Computed values

According to r2SCAN ΔSCF on r2SCAN+rVV10 geometries, an N atom (in C4H12N2Si; bonded to 2 C and Si, and to Ir of the surface) of reacted SiH2(NMe2)2 (split into C4H12N2Si (on Ir) and 2 × H (on Ir)) on bare Ir(111) (coverage 0.98 per nm²) (remark: not checked against measurements; other products may be lower) has a core-level N 1s binding-energy shift (relative to N bonded to 2 C and Si in gaseous SiH2(NMe2)2, after adding the adsorbate-free surface's work function) of 0.46 eV, an initial-state part of the N 1s shift (relative to N bonded to 2 C and Si in gaseous SiH2(NMe2)2, after adding the adsorbate-free surface's work function) of 3.30 eV and a final-state (screening) part of the N 1s shift (relative to N bonded to 2 C and Si in gaseous SiH2(NMe2)2, after adding the adsorbate-free surface's work function) of -2.84 eV.
At the r2SCAN ΔSCF level, Sc on Ga's site next to interstitial H in wurtzite GaN [P63mc] (charge -1, atom: N with 3 Ga at 1.90 to 1.95 Å and 1 Sc at 2.08 Å, 2.1 Å from the defect) (remark: such values missed their lab check) shows a N 1s core-level binding energy shift from the defect-free crystal of -1.09 eV, an initial-state N 1s binding-energy shift with respect to the pristine crystal of -1.14 eV and a core-hole screening component of the nitrogen 1s XPS chemical shift vs. the defect-free crystal of 0.05 eV.
According to PBEsol ΔSCF on r2SCAN+rVV10 geometries, an N atom (in C8H26N4Zr; bonded to 2 C and Zr; one of 2 alike) of reacted Zr(NMe2)4 (turned into C8H26N4Zr (with H2 from the slab, on O)) on hydroxylated monoclinic HfO2 (001) facet with 7.6 μ-OH groups per nm² (θ = 0.95 nm⁻²) (remark: not checked against measurements; other products may be lower) has a N 1s CLS (reference: N coordinated to 2 C and 1 Zr in a free Zr(NMe2)4 molecule) of 0.16 eV.
At the PBEsol ΔSCF on HSE06 geometries level, an N atom (bonded to 2 H at 1.01 to 1.04 Å and 2 Si at 1.77 to 1.93 Å; 4.1 Å from the defect's centre; 1.4 Å into the amorphous Si3N4 from the interface at the N face (000-1) of Al0.25Ga0.75N) at an N vacancy (charge +3; 3.7 Å into the amorphous Si3N4 from the interface at the N face (000-1) of Al0.25Ga0.75N) in a stack of polar-oriented Al0.25Ga0.75N with Si3N4 overlayers (remark: atoms' shifts narrowly missed their lab check; one small model of the interface; includes a wider rearrangement of the stack; atoms move off their sites; a bond of the stack has broken) shows a N 1s CLS vs. the same atom with the defect absent of 2.71 eV, an initial-state contribution to the N 1s core-level shift relative to the same atom without the defect of 2.18 eV and a final-state component of the N 1s CLS vs. the same atom in the defect-free cell of 0.53 eV.